First-principles data

Calculations on the Cl_Mo + N_i defect complex in molybdenum (Mo) (Im$\bar{3}$m, #229) (108-atom host supercell) with RPBE on rescaled r2SCAN geometries (remark: not checked against measurements; the interaction reaches far, so further shells and periodic images may matter) yield a binding energy (of the most stable configuration found, positive if they attract) of 1.101 eV.
With r²SCAN, we obtain for the substitutional Mn-Mn pair on Cu sites in copper (Cu) (Fm$\bar{3}$m, #225) (supercell of 108 sites, pair 3.55 Å apart on sites 3.57 Å apart with 4 host neighbours in common, moments aligned parallel) (remark: this method missed its lab check on indium's pairs in Cu and Ag) a binding energy (positive if they attract) of 0.040 eV.